Simulation summary

Calculations on Ag6MnF12 in R-3 with r2SCAN+U yield a shortest Mn–F distance of 1.83 angstrom and a shortest Ag–F distance of 2.17 angstrom.
Calculations on C15 ScIr₂ with DFT-r2SCAN yield an Ir–Ir nearest-neighbor distance of 2.60 angstrom and a shortest Sc–Ir distance of 3.05 angstrom.